- the gas-phase dissociative ionization e⁻ + HfCl3(NHMe) → HfCl3 + NHMe⁺ (rearranged) + 2 e⁻: r2SCAN-D4//ωB97X-D3(BJ) (remark: not checked against measurements) minimum energy thermochemically required for the reaction at 0 K 10.43 eV
- the gas-phase dissociative ionization e⁻ + BrF → Br + F⁺ + 2 e⁻: r2SCAN-D4//ωB97X-D3(BJ) (remark: not checked against measurements) minimum energy thermochemically required for the reaction at 0 K 20.06 eV
- gas-phase dipolar dissociation e⁻ + Ir(CO)(PF3) → Ir(PF3)⁻ + CO⁺ + e⁻: CCSD(T)//ωB97X-D3(BJ) (remark: not checked against measurements; includes a large, rough spin-orbit shift; a ground state's spin is unsure) minimum energy thermochemically required for the reaction at 0 K 14.44 eV
- gas-phase DEA reaction OsO2F + e⁻ → OsOF⁻ + O: PBE0-D3(BJ)//ωB97X-D3(BJ) (remark: not checked against measurements) minimum energy thermochemically required for the reaction at 0 K 3.39 eV
- the gas-phase ion-pair formation e⁻ + Ni(CO)2(py) → Ni(CO)2⁻ + pyridine⁺ + e⁻, py: pyridine: PBE0-D3(BJ)//ωB97X-D3(BJ) (remark: not checked against measurements; the double hybrid and the other functionals disagree) minimum energy thermochemically required for the reaction at 0 K 9.35 eV
- gas-phase dissociative electron attachment e⁻ + SiH3(Me-amd) → SiH3⁻ + Me-amd, Me-amd: N,N'-dimethylacetamidinato: B2GP-PLYP-D3(BJ)//ωB97X-D3(BJ) (remark: not checked against measurements) minimum energy thermochemically required for the reaction at 0 K 2.75 eV
- dissociative ionization of gaseous Te(SiH3) by electron impact yielding Te⁺ + SiH3 + 2 e⁻: B2GP-PLYP-D3(BJ)//ωB97X-D3(BJ) (remark: not checked against measurements) minimum energy thermochemically required for the reaction at 0 K 11.53 eV
- gas-phase dissociative electron attachment e⁻ + GeH3Me → GeH2Me + H⁻: B2GP-PLYP-D3(BJ)//ωB97X-D3(BJ) (remark: not checked against measurements) minimum energy thermochemically required for the reaction at 0 K 3.03 eV
- DEA reaction of an isolated Rh(NH3) molecule yielding Rh⁻ and neutral NH3: r2SCAN-D4//ωB97X-D3(BJ) (remark: not checked against measurements; an atom's spin-orbit lowering may be too small) minimum energy thermochemically required for the reaction at 0 K -0.23 eV
- gas-phase dissociative ionization e⁻ + AlMe2(OMe) → AlMe2⁺ + OCH3 + 2 e⁻: B2GP-PLYP-D3(BJ)//ωB97X-D3(BJ) (remark: not checked against measurements) minimum energy thermochemically required for the reaction at 0 K 11.11 eV
- gas-phase dissociative ionization e⁻ + tBuF → CH3CFCH3⁺ + CH3 + 2 e⁻, parent molecule: tert-butyl fluoride: B2GP-PLYP-D3(BJ)//ωB97X-D3(BJ) (remark: this method's mean absolute error is over its lab check's limit) minimum energy thermochemically required for the reaction at 0 K 10.79 eV
- gas-phase dissociative ionization e⁻ + WCl5(NHMe) → WCl5⁺ + NHMe + 2 e⁻: ωB97M-V//ωB97X-D3(BJ) (remark: not checked against measurements) minimum energy thermochemically required for the reaction at 0 K 10.85 eV
- gas-phase dissociative electron attachment e⁻ + GeMe3(CH2tBu) → GeMe2(CH2tBu)⁻ + CH3: PBE0-D3(BJ)//ωB97X-D3(BJ) (remark: not checked against measurements) minimum energy thermochemically required for the reaction at 0 K 2.07 eV
- dissociative ionization of gaseous TaCl5(CO) into TaCl4(CO) + Cl⁺ + 2 e⁻ by electron impact: r2SCAN-D4//ωB97X-D3(BJ) (remark: not checked against measurements) minimum energy thermochemically required for the reaction at 0 K 16.52 eV
- gas-phase ion-pair formation e⁻ + Rh(CO)(PMe3) → Rh(CO)⁻ + PMe3⁺ + e⁻: ωB97M-V//ωB97X-D3(BJ) (remark: not checked against measurements; far from the other functionals) minimum energy thermochemically required for the reaction at 0 K 8.64 eV
- gas-phase dissociative electron attachment e⁻ + MoCp(OH) → MoCp + OH⁻: PBE0-D3(BJ)//ωB97X-D3(BJ) (remark: not checked against measurements) minimum energy thermochemically required for the reaction at 0 K 3.65 eV
- gas-phase dissociative electron attachment e⁻ + SiF3(dmae) → SiF3⁻ + dmae, dmae: 2-dimethylaminoethoxo: ωB97M-V//ωB97X-D3(BJ) (remark: not checked against measurements) minimum energy thermochemically required for the reaction at 0 K 3.10 eV
- the gas-phase dissociative ionization e⁻ + ZrClBr → ZrBr⁺ + Cl + 2 e⁻: PBE0-D3(BJ)//ωB97X-D3(BJ) (remark: not checked against measurements) minimum energy thermochemically required for the reaction at 0 K 11.83 eV
- gas-phase dissociative ionization e⁻ + GeH3(tBu) → GeH2(tBu) + H⁺ + 2 e⁻: PBE0-D3(BJ)//ωB97X-D3(BJ) (remark: not checked against measurements) minimum energy thermochemically required for the reaction at 0 K 17.09 eV
- dissociative ionization of gaseous Co(SiH3)(CO)3 by electron impact to give Co(CO)3 + SiH3⁺ + 2 e⁻: ωB97M-V//ωB97X-D3(BJ) (remark: not checked against measurements; the double hybrid and the other functionals disagree) minimum energy thermochemically required for the reaction at 0 K 9.96 eV
- gas-phase dissociative electron attachment e⁻ + GeHMeCl → GeMeCl + H⁻: ωB97M-V//ωB97X-D3(BJ) (remark: not checked against measurements) minimum energy thermochemically required for the reaction at 0 K 1.01 eV
- dissociative ionization of gaseous MgH2 into MgH + H⁺ + 2 e⁻ by electron impact: r2SCAN-D4//ωB97X-D3(BJ) (remark: not checked against measurements) minimum energy thermochemically required for the reaction at 0 K 16.45 eV
- gas-phase dissociative ionization e⁻ + GeMe(OMe)3 → GeMe(OMe)2⁺ + OCH3 + 2 e⁻: B2GP-PLYP-D3(BJ)//ωB97X-D3(BJ) (remark: not checked against measurements) minimum energy thermochemically required for the reaction at 0 K 10.52 eV
- gas-phase dissociative ionization e⁻ + RhCp(CO)(SMe2) → RhCp(SMe2)⁺ + CO + 2 e⁻: ωB97M-V//ωB97X-D3(BJ) (remark: not checked against measurements) minimum energy thermochemically required for the reaction at 0 K 7.92 eV